Ta(NtBu)(NEt2)3 adsorbed on fluorinated bixbyite In2O3(111), with 3.4 bridging F per nm², coverage 0.56 × 10¹⁴ cm⁻², molecular state; r2SCAN+rVV10 (remark: not checked against measurements; a bond of the surface opens); ΔE_ads (negative means binding): -1.83 eV
subsurface interstitial F under the Ni/Si-terminated NiSi(010) surface, axes b < a < c, the most weakly bound atom of an adsorbed layer of 5.2 F atoms/nm² (3 per cell), with the others left on the surface, most stable site 2.15 to 4.3 Å deep; RPBE on rescaled rev-vdW-DF2 geometries (remark: the same calculation in rev-vdW-DF2 missed its lab check on pure metals); energy relative to the F adatom: 4.29 eV
amorphous In-Zn oxide (In:Zn = 1:3), O atom (bonded to 1 In and 3 Zn; 1.96 Å from the defect) at two interstitial H from a split H2 (charge 0; as one H on metal and a hydroxyl; the metals nearest to either H are Zn at 1.6 Å, Zn at 1.7 Å, Zn at 2.5 Å, Zn at 2.5 Å and In at 2.7 Å); DFT-r2SCAN (remark: such values missed their lab check; a learned potential made the glass; includes a lasting rearrangement of the glass); C_Q (e²qQ/h) of ¹⁷O: 4.67 MHz; electric field gradient asymmetry parameter: 0.61
HF₂⁻-mediated Si–O bond scission in the SiO₂ model cluster Si(OH)₂F-OSiH₃ in water, extra explicit waters: 6, etchant: 1 M, mechanism: associative, path: alternative to the lowest found; LC-ωPBE-D3(BJ)/SMD//B3LYP-D4 (remark: this method missed its lab check); Gibbs energy of activation at 25 °C taken as the largest increase from the reactants or any preceding minimum: 45.7 kJ mol⁻¹
beta-trisilicon tetranitride, germanium-vacancy pair (GeSi–VN), charge +3, on the N site with 3 Si at 1.73 Å, atom: Ge with 3 N at 1.75 to 1.76 Å, part of the defect; DFT-r2SCAN; Ge Bader charge q (ground state): 2.02 e
hydroxylated m-HfO₂(1̄11) slab with 2.3 singly coordinated and 2.3 bridge-bonded OH groups per nm² of surface, Cl atom (bonded to Al, and to Hf of the surface; accepting an H bond from O) of intact adsorbed AlMeCl2, adsorbed at an areal density of 0.76/nm²; PBEsol ΔSCF on r2SCAN+rVV10 geometries (remark: its lab check passed, but had no case like this; a bond of the surface opens); Cl 2p3/2 core-level binding energy (CLBE, from the surface's pre-adsorption vacuum level, aligned to one measured peak): 204.17 eV
gas-phase protolysis YCp3 + CH3OH → Y(CH3O)Cp2 + CpH; PW6B95-D3(BJ)//ωB97X-D3(BJ) (remark: the same calculation in ωB97M-V missed its lab check on activation energies; the saddle lies below the separated products); activation enthalpy ΔH‡ at 298 K for the singlet pathway from isolated reactants: 12.3 kJ mol⁻¹
subsurface B_i beneath Al/Co-terminated CoAl(110), B areal density 1.5 nm⁻², energetically preferred site in the top 2.15 Å of the solid; BEEF-vdW on rescaled rev-vdW-DF2 geometries (remark: the same calculation in rev-vdW-DF2 missed its lab check on pure metals; run without spin, though it may be magnetic; a host atom moved far off its site); B absorption energy E_abs referenced to gas-phase BH₃ − 3/2 H₂ (negative values are exothermic): -0.16 eV; energy relative to the B adatom: 0.52 eV
ordered Hf₀.₅Zr₀.₅O₂ in Pc, No. 7, lanthanum-tantalum pair (LaHf–TaHf), ordered alloy, ground-state structure in each charge state; DD-r2SCAN (remark: not checked against measurements); transition level ε(0/−1) measured from the VBM: 5.21 eV; d(E_T − E_V)/dp, 0/-1 level: 18 meV/GPa; pressure derivative of the (0/-1) level depth below the conduction-band minimum: -4 meV/GPa
clean Mo(110), reaction CCTBA → CO* + C11H10Co2O5* (dissociative adsorption), 1.12 nm² supercell; r2SCAN+rVV10 (remark: the saddle may be that of another motion); q_Bader of the reacting Mo atom at the TS: 0.56 e; q_Bader of the reacting Co atom at the TS: 0.41 e; q_Bader of the reacting C atom at the TS: 0.11 e
low-density non-crystalline InGaZnO₄ (mass density 5.53 g/cm³), O atom (neighbours Ga at 1.83 Å (which has 4 O), Zn at 2.05 Å (4 O), In at 2.31 Å (4 O), In at 2.60 Å (6 O); 3.31 Å from the defect) at an O vacancy holding one H (charge 0; as H on metal; the missing O was bonded to 2 In and 1 Ga; nearest metals In at 1.7 Å, In at 2.1 Å, Ga at 2.9 Å, Zn at 3.0 Å and Ga at 3.1 Å); DFT-r2SCAN (remark: not checked against measurements; a learned potential made the glass; it may ionize in a larger cell; this form is never the stable one in HSE06); ¹⁷O a_iso: -55.2 MHz; ¹⁷O hyperfine tensor eigenvalue closest to zero: -47.1 MHz; intermediate-magnitude principal value of the ¹⁷O hyperfine tensor: -47.3 MHz; ¹⁷O hyperfine principal value (largest in magnitude): -71.3 MHz
hexagonal La2O3 in P-3m1, Al on La's site next to Hf on La's site, charge -1, atom: O with 1 Al at 1.77 Å, 1 Hf at 2.34 Å and 2 La at 2.48 to 2.49 Å, 1.8 Å from the defect; DFT-r2SCAN; O Bader charge q (ground state): -1.53 e; O Bader charge variation ΔQ with respect to the perfect lattice: -0.17 e